Simulation summary

## AgCuCoSn in Pmmm, sheared by +1.5% between the [010] and [100] axes
optB88-vdW results
remark: without LO-TO splitting
highest optical phonon frequency at Γ: 206 cm⁻¹